First-principles data

monoclinic HfO2 (space group P2_1/c), S at the O position, 3-coordinate O site, mean O–Hf bond length 2.08 Å, spin-only moments 1 μB (charge +5) and 0 μB (charge +4) / HSE06 hybrid DFT (remark: it has rearranged away from the named sites; one charge is never the lowest (negative U); the same atoms are lower as another defect; an unsure charge correction; the host also self-traps holes; such barriers missed their lab check, and real ones can be far lower) / classical capture barrier from the configuration-coordinate curves (hole capture at charge +4): 0.22 eV / Marcus capture barrier (hole capture at charge +4): 0.18 eV